Ti₄Sn₁₁MoO₃₂ (Fmmm, orthorhombic); r²SCANh; mean atomic volume 11.5 Å³ per atom
Cs₃Al₃Sb₄ (P2₁/c, monoclinic); an optimally tuned hybrid (PBE-based); tuned short-range exact-exchange mixing parameter 31.5 %; position variance ⟨r²⟩ − ⟨r⟩² of the tuning Wannier function 4.50 Å²
NbSbO₅ (Cc, monoclinic); DFT (r2SCAN); bulk modulus 76 GPa
Cu2WO4 (P-1); r²SCAN+U+rVV10; formation energy per atom -1.43 eV per atom
Sc₂Ta₂W₃Re₂ (I4mm, tetragonal); r²SCAN+rVV10; G 68 GPa; Young's modulus (Y) 183 GPa
NiB36N36 (P3m1), neutral B vacancy; r²SCAN+rVV10; change in total cell magnetization due to one vacancy 1 Bohr magnetons
MgSnAs₂ (Pna2₁, orthorhombic); r²SCAN+rVV10; bulk modulus 55 GPa
Mg3B2N4 (Ccce), (111) surface; DFT (r2SCAN); ionisation energy 5.09 eV
HfZrO₂S₂ (P2₁, monoclinic), Te replacing S; r²SCAN, against HSE06's band edges; donor level below the CBM 3.10 eV; deepest defect transition level, from the nearer of the VBM and CBM 0.54 eV; peak emission energy Eem of the defect 2.61 eV; classical carrier capture barrier ΔEb 3.47 eV
HgAl2S4 (I-4); r²SCAN+rVV10; bulk modulus 46 GPa
Sc₆Ta₂C₇ (Fm3̄m, cubic); DFT (LDA); mean atomic volume 12.2 Å³ per atom
NbCoSi (Pnma, orthorhombic); DFT (r2SCAN); ρ 7.55 g/cm^3; formation energy ΔEcp relative to the most competing phases -91 meV/atom; cohesion energy 5.97 eV per atom; electronic density of states at the Fermi level N(EF) 0.25 per eV per atom
CaHfZr₂C₂N₂(011̄8) surface (R3m, rhombohedral); DFT (r2SCAN); Ead (intact NH₃, r2SCAN) -0.76 eV
MgAl₂SnAs₄ (I4̄, tetragonal); hybrid DFT (HSE06); calculated energy band gap 1.47 eV
Mn₈CoNiPt₆ (Cmmm, orthorhombic); DFT (r2SCAN); ρ 12.79 g/cm^3; formation energy ΔEcp relative to the most competing phases 37 meV/atom; cohesion energy 4.93 eV per atom; electronic density of states at the Fermi level N(EF) 0.27 per eV per atom
Ca₃TeO₆ (Ia3̄, cubic), ion: O, by: vacancy, directions: 1; r²SCAN (on a learned potential's structures, which DFT didn't relax again where its forces were small, with any size correction from that potential's own relaxations); diffusion barrier of oxygen vacancies along the easiest route 0.82 eV
Ta₄SbSe (Pmma, orthorhombic); r²SCAN, with faces that a learned potential relaxed and DFT didn't; E_form of a 5 nm particle from MLFF-relaxed slabs not re-relaxed in DFT -0.157 eV per atom
HgZn3S4 (Pmn21), (120) surface; DFT (r2SCAN); surface energy γ 0.39 J m⁻²
BaGe₄O₉ (P6̄c2, hexagonal); hybrid DFT (HSE06); calculated lowest direct bandgap 5.05 eV; calculated band gap with SOC 4.92 eV
V4O9 (C2/m); r²SCAN+U; bulk modulus 77 GPa
Hf2B2O7 (Pnma); DFT (r2SCAN); electronic part of the relative permittivity (εel) 3.92; lowest optical phonon frequency at Γ 80 cm-1; highest Γ-point phonon frequency including LO–TO splitting 1183 cm-1
Sr₃CuMgP₂F₃ (P3̄m1, trigonal); hybrid DFT (HSE06); calculated lowest direct bandgap 1.75 eV
Mg₄Cd₄O(O₂)F₁₂ (R3m, rhombohedral); r²SCAN+rVV10; ρ 5.06 g/cm^3; formation energy ΔEcp relative to the most competing phases 99 meV/atom; cohesion energy 4.20 eV per atom
Co₁₅Ge₂Si₃ (Immm, orthorhombic); DFT (r2SCAN); largest atom-resolved magnetic moment 1.94 Bohr magnetons; magnetisation μ0M 1.14 T; absolute value of the spin polarization at EF 46 %; E(lowest non-FM order) − E(FM) 71 meV per magnetic atom